We ran HSE06 on r²SCAN geometries on an O atom (bonded to 1 In, 2 Ga and 1 Zn; to 2 Ga and 1 Zn without the defect; 2.27 Å from the defect) at interstitial H (charge -1; as H on metal; nearest metals Ga at 1.7 Å, In at 1.9 Å, In at 3.0 Å, Ga at 3.0 Å and In at 3.2 Å) in amorphous In-Ga-Zn oxide (In:Ga:Zn = 2:1:2) (remark: such values missed their lab check; a learned potential made the glass; usually not the lowest form at this charge) and found that its nuclear quadrupole coupling constant C_Q of ¹⁷O is -2.23 MHz. When an O atom (bonded to 1 Ga and 2 Zn; 2.01 Å from the defect) at interstitial H (charge -1; as a hydroxyl; nearest metals Zn at 2.4 Å, Zn at 2.4 Å, Zn at 2.5 Å, Ga at 2.8 Å and In at 3.0 Å) in amorphous In-Ga-Zn oxide (In:Ga:Zn = 1:1:2) is calculated with HSE06 on r²SCAN geometries (remark: such values missed their lab check; a learned potential made the glass; it may ionize in a larger cell; metals trap two of the electrons, and in HSE06 such forms are almost never as stable as charge +1), the nuclear quadrupole coupling constant C_Q of ¹⁷O is 4.39 MHz. When an O atom (bonded to 1 In, 1 Ga and 1 Zn; 3.08 Å from the defect) at an O vacancy holding one H (charge -1; as H on metal; the missing O was bonded to 2 In, 1 Ga and 1 Zn; nearest metals In at 1.6 Å, In at 2.0 Å, Zn at 2.2 Å, Ga at 3.3 Å and Ga at 3.4 Å) in am-InGaZnO4 is calculated with DFT-r2SCAN (remark: such values missed their lab check; a learned potential made the glass; metals trap two of the electrons, and in HSE06 such forms are almost never as stable as charge +1), the nuclear quadrupole coupling constant C_Q of ¹⁷O is 4.74 MHz and the asymmetry parameter η of the electric field gradient tensor is 0.35. We ran LAK on r²SCAN geometries on an O atom (bonded to 1 In, 1 Ga and 2 Zn; 3.08 Å from the defect) at an O vacancy (charge +2; the missing O was bonded to 2 In, 1 Ga and 1 Zn; nearest metals Ga at 2.0 Å, In at 2.1 Å, In at 2.5 Å, Zn at 2.6 Å and Zn at 3.2 Å) in amorphous multicomponent oxide with In, Ga and Zn cations in a mole ratio of 4:2:3 (remark: such values missed their lab check; a learned potential made the glass) and found that its nuclear quadrupole coupling constant C_Q of ¹⁷O is 2.96 MHz. When an O atom (bonded to 2 Ga and 2 Zn; 3.97 Å from the defect) at an O vacancy holding one H (charge +1; as H on metal; the missing O was bonded to 1 In, 1 Ga and 2 Zn; nearest metals Ga at 1.7 Å, Zn at 2.1 Å, Zn at 2.3 Å, In at 2.8 Å and Ga at 3.5 Å) in amorphous multicomponent oxide with In, Ga and Zn cations in a mole ratio of 1:3:2 is calculated with LAK on r²SCAN geometries (remark: such values missed their lab check; a learned potential made the glass), the nuclear quadrupole coupling constant C_Q of ¹⁷O is 1.33 MHz. When an O atom (bonded to 3 In and 1 Ga at 1.88 to 2.47 Å) in non-crystalline In-Ga oxide of metal composition In:Ga = 1:1 (pristine, quenched model 3) is calculated with HSE06 on r²SCAN geometries (remark: such values missed their lab check; a learned potential made the glass), the nuclear quadrupole coupling constant C_Q of ¹⁷O is 4.10 MHz. We ran DFT-r2SCAN on an O atom (bonded to 3 Ga at 1.80 to 1.97 Å) in amorphous Ga-Zn oxide (Ga:Zn = 5:1) (defect-free, quenched sample 1) (remark: such values missed their lab check; a learned potential made the glass) and found that its nuclear quadrupole coupling constant C_Q of ¹⁷O is 3.22 MHz and its asymmetry parameter η of the electric field gradient tensor is 0.67. We ran HSE06 on r²SCAN geometries on an O atom (bonded to 2 In, 1 Ga and 1 Zn; 3.91 Å from the defect) at interstitial H (charge +1; as a hydroxyl; nearest metals In at 2.6 Å, In at 2.6 Å, In at 2.7 Å, Ga at 2.8 Å and Ga at 2.9 Å) in amorphous multicomponent oxide with In, Ga and Zn cations in a mole ratio of 3:1:2 (remark: such values missed their lab check; a learned potential made the glass) and found that its nuclear quadrupole coupling constant C_Q of ¹⁷O is 2.16 MHz. When an O atom (bonded to 3 In and 1 Ga; 2.97 Å from the defect) at an O vacancy holding one H (charge +1; as H on metal; the missing O was bonded to 2 In and 1 Ga; nearest metals Ga at 1.6 Å, In at 2.2 Å, In at 2.6 Å, In at 3.2 Å and In at 3.6 Å) in amorphous multicomponent oxide with In, Ga and Zn cations in a mole ratio of 3:1:1 is calculated with LAK on r²SCAN geometries (remark: such values missed their lab check; a learned potential made the glass), the nuclear quadrupole coupling constant C_Q of ¹⁷O is -1.78 MHz. When an O atom (bonded to 1 In, 1 Ga and 1 Zn; 2.66 Å from the defect) at an O vacancy (charge +2; the missing O was bonded to 3 Ga; nearest metals Ga at 2.0 Å, Ga at 2.1 Å, Ga at 2.2 Å, Ga at 2.9 Å and Ga at 3.5 Å) in amorphous multicomponent oxide with In, Ga and Zn cations in a mole ratio of 1:4:1 is calculated with LAK on r²SCAN geometries (remark: such values missed their lab check; a learned potential made the glass; includes a lasting rearrangement of the glass), the nuclear quadrupole coupling constant C_Q of ¹⁷O is -5.10 MHz. When an O atom (bonded to 1 Ga and 2 Zn; 3.19 Å from the defect) at interstitial H (charge +1; as a hydroxyl; nearest metals Ga at 2.4 Å, Zn at 2.5 Å, Zn at 2.6 Å, Zn at 3.1 Å and Ga at 3.2 Å) in amorphous multicomponent oxide with In, Ga and Zn cations in a mole ratio of 5:1:3 is calculated with HSE06 on r²SCAN geometries (remark: such values missed their lab check; a learned potential made the glass; includes a lasting rearrangement of the glass), the nuclear quadrupole coupling constant C_Q of ¹⁷O is 5.00 MHz. When an O atom (bonded to 2 In and 2 Zn at 1.96 to 2.21 Å) in amorphous multicomponent oxide with In, Ga and Zn cations in a mole ratio of 5:1:6 (pristine, quenched model 1) is calculated with DFT-r2SCAN (remark: such values missed their lab check; a learned potential made the glass), the nuclear quadrupole coupling constant C_Q of ¹⁷O is -1.86 MHz and the asymmetry parameter η of the electric field gradient tensor is 0.15.